First-principles data

When triclinic Sc$_2$AsPS$_8$ in P1, no. 1 is calculated with HSE06+D3(BJ), the theoretical band-gap energy is 2.33 eV.
When rhombohedral AlInSc$_2$N$_4$ in R-3m, no. 166 is calculated with hybrid DFT (HSE06), the theoretical band-gap energy is 2.54 eV.
We ran HSEsol+SOC on tetragonal Zn$_4$LaMg$_2$ in I4/mmm, no. 139 and found that its theoretical band-gap energy is 0.00 eV.
We ran hybrid DFT (HSE06) on kesterite ZnAg$_2$SiS$_4$ (uniaxial strain ε = -0.8% along [110]) and found that its softest optical mode frequency at q = 0 (negative if unstable) is 37.02 cm^-1.